First-principles data

Formula & Space group & System & Functional & Remark & Result \\
\hline
monoclinic HfZrO4 & No. 7 & interstitial H atom paired with a vacancy on the Hf sublattice, polar orthorhombic phase, Hf and Zr in alternate (001) planes, charge -1, atom: O with 1 O at 1.48 Å, 1 Hf at 2.13 Å and 2 Zr at 2.26 to 2.76 Å, 2.1 Å from the defect & r²SCAN ΔSCF & such values missed their lab check & oxygen 1s core-electron binding energy minus its value at the same site in the defect-free lattice 1.97 eV; O 1s XPS chemical shift vs. the mean of all oxygen sites in the defect-free crystal 1.75 eV; initial-state contribution to the O 1s core-level shift relative to the same site in the perfect crystal 1.92 eV; final-state contribution to the O 1s core-level shift relative to the same site in the perfect crystal 0.05 eV \\
densified vitreous SiO2 & - & one CO molecule, lowest-energy site in one cell, centered 2.42 Å from the nearest atom of the pristine glass, shortest contact C–O 2.60 Å & PBE0-D3(BJ) on r²SCAN+rVV10 geometries & not checked against measurements; the glass is a bond-switching model & ΔE_sol (free gas → dissolved state, negative if exothermic) 0.28 eV \\